| compound | space group | method | density of states within about 0.4 eV of the Fermi level [states/eV per atom] |
|---|---|---|---|
| HfAgZn14 | Amm2, no. 38 | DFT (LDA) | 0.297 |